Compound	Space group	Case	Method	Remark	Result
cubic AlNi	#221	vacancy-mediated migration of Ag, occupying the Ni lattice site, associated with a missing Ni atom	RPBE on r2SCAN geometries	not checked against measurements	binding energy of the solute–vacancy pair (positive values mean binding) 0.07 eV
Sc/F co-doped Hf0.5Zr0.5O2 (antipolar o-phase, Pbca, 6.25% Sc on cation sites, 3.12% F on anion sites)	-	zero pressure, one Hf15Zr15Sc2O62F2 SQS	PBEsol	not checked against measurements	shortest axis of the pseudocubic unit cell 5.005 Å; middle pseudocubic lattice parameter 5.064 Å; longest edge of the pseudocubic cell 5.229 Å
gaseous bis(1-dimethylamino-2-methyl-2-propoxo)tin (Sn(dmamp)2)	-	Sn atom (bonded to 2 O and 2 N), gas phase, single molecule	r2SCAN ΔSCF on r2SCAN+rVV10 geometries	-	core-level Sn 3d5/2 binding-energy shift (relative to Sn bonded to 4 C in gaseous SnMe4) -0.58 eV; initial-state part of the Sn 3d5/2 shift (relative to Sn bonded to 4 C in gaseous SnMe4) -0.43 eV; final-state (screening) part of the Sn 3d5/2 shift (relative to Sn bonded to 4 C in gaseous SnMe4) -0.15 eV
bare Ru(0001)	-	ordered monolayer of the carboxylic acid C13H10O2 (R-COOH → RCOO* + ½ H2, R = biphenyl-4-yl), 3.17 molecules per nm², 1 per cell	r2SCAN+rVV10 on rev-vdW-DF2 geometries	this kind of calculation missed its lab check; such changes were mostly too negative	change in work function after coating (Δφ) -1.52 eV
zincite (ZnO)	-	P at the O position (PO), charge state q = 0, spin S = 1/2	PBEsol	sensitive to a small gap between the defect's levels	k_stretch(P–Zn) for the 3 nearest Zn atoms 7.8 eV/Å²; bond-stretching force constant k between P and its 4th closest Zn atom 6.2 eV/Å²
fluorinated monoclinic HfO2(-111), with 18.3 F per nm²	-	one impact of a neutral 15 eV Ar atom, incident along the normal, aimed at a point 0.1 Å from the highest atom, which is F, on a line that passes 0.08 Å from F 1.8 Å above the top and 0.69 Å from Hf at the top, slab at 0 K, depths below the host's highest atom, negative above it	r2SCAN molecular dynamics	one trajectory, not a mean	instantaneous penetration depth of the projectile at 1.3 fs -5.02 Å; instantaneous penetration depth of the projectile at 8.9 fs -4.37 Å; instantaneous penetration depth of the projectile at 16.7 fs -3.72 Å; instantaneous penetration depth of the projectile at 26.3 fs -3.11 Å; instantaneous penetration depth of the projectile at 28.7 fs -3.02 Å; instantaneous penetration depth of the projectile at 69.6 fs -3.30 Å
trigonal Ta2N	#162	bound O–vacancy pair, with the vacancy on the N site,, the lowest of the inequivalent N sites, O next to 6 Ta, including the vacancy's formation, O taken from H2O with release of H2, removed N referred to the pure element	PBEsol on rescaled r2SCAN geometries	not checked against measurements	solution energy without ZPE correction 2.47 eV; solution energy including r2SCAN zero-point energy 2.25 eV
polar orthorhombic (Pca21) Hf0.5Zr0.5O2 with Lu on 6.25% of the cation sites and Ta on 6.25% of the cation sites	-	stress-free, one quasi-random Hf14Zr14Lu2Ta2O64 cell	r2SCAN	not checked against measurements	VRH bulk modulus 209 GPa; shear modulus (Voigt–Reuss–Hill average) 110 GPa